DFT results

Au3In3Sb (R-3), 121Sb nuclear gamma resonance (NGR) spectrum / r2SCAN meta-GGA / antimony isomer shift referenced to InSb: -3.26 mm/s / eQV_zz(Sb): 5.89 mm/s / principal EFG component Vzz at the Sb site: -13.4 ×10²¹ V/m² / ηQ(Sb): 0.00